crystal & symmetry & case & functional & remark & result \\
\hline
Al2BN3 & Cmc21 & (100) surface, 8.9 Å film & r2SCAN+D4 & - & ionization potential 4.99 eV \\
InGa2AlSb2As2 & No. 8 & - & GGA-PBEsol & doubtful: it includes the strain energy of another functional's geometry & energy of mixing from InGa2AlSb4 and InGa2AlAs4 in the Cm structure 19.27 meV/atom \\
antifluorite diiridium phosphide & - & B incorporated on the P sublattice, substitution level 1/8 & GGA-PBE & - & lattice constant a 5.562 Å; mean distance from the doped site to its 8 nearest neighbours 2.364 Å; change in volume per atom -1.490 % \\
(100) LiAg3 surface & No. 139 & film 4.0 angstroms in thickness & DFT-LDA & doubtful: it includes the strain energy of another functional's geometry & surface energy 1.15 J/m2 \\
BiTaS4 & No. 8 & 2D sheet, layer number N = 1 & PBE+D3(BJ) & - & density of states within about 0.2 eV of the Fermi level 0.263 states/eV per atom \\
ordered Hf0.8Zr0.2C & No. 166 & neutral vacant C site (site 3 of 3), cell size N_atoms = 30 & GGA-PBEsol & - & mean outward shift of the defect site's first shell of neighbours 0.100 Å; largest shift of a host atom 0.101 Å \\
NiAs-type NiTe & P63/mmc & (11-20) surface, 7.9 Å film & GGA-PBE & doubtful: it includes the strain energy of another functional's geometry & surface energy 0.45 J/m2 \\
(11-20) ordered Ga0.5Al0.5N surface & No. 156 & film 4.8 angstroms in thickness & GGA-PBE & - & electron affinity 3.92 eV \\
AgP2VSe6 & No. 5 & 2D sheet, layer number N = 1 & r2SCAN+D3(BJ) & - & magnetic moment 0.20 μB/atom \\
(010) ferroelectric orthorhombic zirconium dioxide surface & - & film 15.2 angstroms in thickness & GGA-PBEsol & - & mean distance to the nearest neighbour 2.065 Å; distance between the film's outermost nuclei 14.34 Å; shortest distance between two atoms 1.970 Å \\
InGaS2 & R3m & sheet, 2 layers & DFT-LDA & - & theoretical band gap 1.39 eV \\
HfZrGe2O8 & No. 5 & neutral vacant O site (site 2 of 2), cell size N_atoms = 24 & LAK & - & theoretical widest gap near the Fermi level 3.315 eV; theoretical gap between filled and empty levels 3.315 eV \\
ordered In0.5Ga0.5Se & No. 160 & 2D sheet, layer number N = 1 & PBE+D3(BJ) & - & mean distance to the nearest neighbour 2.572 Å; height between the outermost atoms 5.131 Å; lattice constant a 3.889 Å \\
(101) L10 NiPt surface & - & film 13.0 angstroms in thickness & GGA-PBE & - & density of states within about 0.2 eV of the Fermi level 1.553 states/eV per atom; spin polarisation near the Fermi level -59.55 %; largest spin moment on one atom 0.838 μB \\
(11-20) ZrSiC2 surface & No. 156 & film 8.3 angstroms in thickness & DFT-LDA & - & work function 4.23 eV \\
Hf3ZrO8 & Pmm2 & neutral Hf vacancy (site 1 of 2), 24-atom cell, from the pure elements & GGA-PBE & doubtful: it includes the strain energy of another functional's geometry & formation energy 16.05 eV \\
InGaSSe & R3m & sheet, 1 layer & r2SCAN+D4 & - & theoretical band gap 2.37 eV \\
Ta2O5 & C2/m & N substituting for O (site 2 of 3), 1 in 20 & GGA-PBEsol & - & substitution energy 4.91 eV \\
CuAu-ordered In0.5Al0.5As & - & neutral vacant As site, cell size N_atoms = 32 & GGA-PBE & - & mean outward shift of the defect site's first shell of neighbours -0.115 Å; largest shift of a host atom 0.558 Å \\
ordered Sn0.25Ge0.75 & No. 186 & neutral F in an interstitial position, cell size N_atoms = 32 & GGA-PBE & - & largest shift of a host atom 0.075 Å \\
SrZnPF & - & thin (100)-oriented layer, with a thickness of about 8 Å & PBE+D3(BJ) & - & electron affinity 2.56 eV \\
Zr2N2ClBr & No. 160 & - & DFT-LDA & - & volume 17.2 Å³/atom \\
Mg2ZnO3 & No. 164 & F incorporated on the O sublattice (next to 3 Mg and 3 Zn), substitution level 1/12 & GGA-PBE & - & lattice constant a 3.054 Å; lattice constant c 7.537 Å; mean distance from the doped site to its 6 nearest neighbours 2.273 Å; change in volume per atom 3.543 % \\
AsSbSe2Te & No. 160 & - & PBE+D3(BJ) & - & lattice constant a 3.987 Å; lattice constant c 27.98 Å; density 6.235 g/cm³; mean distance to the nearest neighbour 2.779 Å; mean spacing of the layers 9.327 Å \\
MgCd5S3Se3 & No. 6 & neutral vacant Se site (next to 4 Cd), cell size N_atoms = 24 & GGA-PBEsol & - & mean outward shift of the defect site's first shell of neighbours -0.283 Å; largest shift of a host atom 0.708 Å \\
Fe7WNi2 & Amm2 & - & GGA-PBEsol & - & magnetic moment 1.50 μB/atom \\
Y2HfSiO7 & Cm & (010) surface, 9.2 Å film & HSE06@PBE & - & electron affinity 1.48 eV \\
Fe3Co & Cmmm & (010) surface, 8.1 Å film & GGA-PBE & - & surface energy 2.37 J/m2 \\
(110) MoGeSi surface & No. 107 & film 4.6 angstroms in thickness & DFT-LDA & - & work function 4.50 eV \\
(001) CoPtAl2 surface & No. 4 & film 14.2 angstroms in thickness & GGA-PBEsol & - & magnetic moment 0.08 μB/atom \\
(11-20) NiCuAl surface & No. 156 & film 6.6 angstroms in thickness & GGA-PBEsol & - & surface energy 1.70 J/m2 \\
ordered Sr0.25Ca0.75Pb3 & No. 229 & neutral vacant Pb site, 32-site supercell, all Δμ = 0 relative to the elemental phases & TPSS & doubtful: it includes the strain energy of another functional's geometry & formation energy 1.05 eV \\